DFT results

formula, case, functional, remark, result
V_O in a-Sn-Zn-O (Sn:Zn = 1:1), averaged over 11 sites with 2 Sn and 1 Zn around the O site, DFT-HSE06, "a learned potential made the glass; probably too shallow; leaves out levels buried in the valence band; some of its traps are shallow in r2SCAN, and may ionise in a larger cell", "filled Kohn-Sham defect level relative to the conduction band minimum, charge 0 -1.34 eV"
planar-constrained hexagonal h-AlN with 8.33% of the cations replaced by Mg and 8.33% by Si, "Al40Mg4Si4N48 SQS supercell, one configuration, coherent with wurtzite (0001) at -3% biaxial strain", HSE06 on r2SCAN+rVV10 geometries, this method missed its lab check, calculated band gap (counting any defect levels) 4.7 eV
"wurtzite Al0.67Sc0.33N alloyed with Zn and Si at 4.17% and 4.17% of the cation sites, respectively", "σ = 0, Al28Sc16Si2Zn2N48 SQS (one configuration), homogeneous P reversal, wurtzite → h-BN-like → inverted wurtzite", r2SCAN+rVV10, this method missed its lab check; real films switch at far lower fields, "E_c,int from the path's maximum slope, forward direction 12.1 MV/cm; intrinsic switching field from the maximum slope of the energy path, backward 12.1 MV/cm"
"amorphous Si2N2O with 1.7 NH2, 3.4 OH and 3.4 NH per nm²", "etch step (*NH)(*O)SiF2 + HCl(g) → (*O)SiClF2···*NH2 (HCl adding across the Si-N back bond; once the site has reacted with 1 HF), at the Si that starts bonded to F at 1.58, F at 1.60, O at 1.62 and N at 1.68 Å, 1.18 nm² cell", HSE06-D3(BJ)//r2SCAN+rVV10, "not checked against measurements; a proton is already shared or passed in the adsorbed state; one patch of a glass that a learned potential made; one site of one small amorphous model; the surface is metastable, as it has a lower form", reactant adsorption energy (negative if bound) -0.94 eV
"Zn2SnO4 (P4122) with substitutional Ge_Zn on 3.12% of Zn sites, 7.7×10²⁰ /cm³", "neutral dopants periodically arranged on sites of symmetry 2 with 6-fold oxygen coordination, undoped lattice constants from r2SCAN, SOC omitted", TASK on r2SCAN geometries, "not checked against measurements; another form is close in energy, and other methods may prefer it", E_V(doped) − E_V(undoped) with the host cores aligned -0.029 eV; unfolded spectral weight of the valence band maximum 89 %; Ge contribution to the valence band maximum 0.0 %; host-core-aligned shift of the conduction band minimum (CBM) with doping -0.210 eV; fraction of spectral weight preserved at the conduction band edge 96 %; Ge character of the CBM 2.7 %
niobium adatom on molybdenum (211), -, transition-state theory on r2SCAN+rVV10, this method missed its lab check on barriers; the program warned about an electronic state; the slab's magnetism may be an artefact, "k_hop,2 per path, second-easiest direction (T = 25 °C) 2.8e-30 s⁻¹; k_hop,2 per path, second-easiest direction (T = 100 °C) 7.9e-22 s⁻¹; k_hop,2 per path, second-easiest direction (T = 250 °C) 3.3e-12 s⁻¹; k_hop,2 per path, second-easiest direction (T = 400 °C) 7.2e-07 s⁻¹"
(11-20) surface of α-AlF3, "reaction Al* + 3 F* + 2 CO(g) → Al vacancy + AlF3(CO)2(g) at a top Al atom (originally bonded to 5 F), 1.39 nm^2 surface supercell", HSE06-D3(BJ)//r2SCAN+rVV10, not checked against measurements, overall reaction energy per atom removed 2.84 eV
one N atom replacing one O atom in amorphous In-Zn oxide (In:Zn atomic ratio 1:2), "O site coordinated by two Zn (1.94, 2.32 Å) and two In (2.17, 2.17 Å) in the pristine host", HSE06 (relaxed in HSE06), "a learned potential made the glass; not checked against measurements, and a related check on crystals missed; one site in one model; includes a lasting rearrangement of the glass", effective correlation energy U 0.62 eV